| formula | symmetry | case | functional | remark | result |
|---|---|---|---|---|---|
| monoclinic Ge2Sb4SeTe7 | Cm, No. 8 | two-dimensional crystal, N = 2 layers | r2SCAN+rVV10 | doubtful | CBM depth below vacuum 5.13 eV |
| PtGe4 | P4/nbm | (101) surface, 7.6 Å film | rev-vdW-DF2 | - | theoretical E_gap 0.00 eV |
| tetragonal AgAuCd2Sb2 | P-4m2, No. 115 | - | PBEsol | doubtful | near-Fermi-level density of states (DOS, window half-width ≈ 0.4 eV) 0.348 states/eV per atom |
| cubic Li3In(110) surface | Fm-3m, No. 225 | 9.4 Å slab | r2SCAN | doubtful | near-Fermi-level density of states (DOS, window half-width ≈ 0.2 eV) 0.409 states/eV per atom |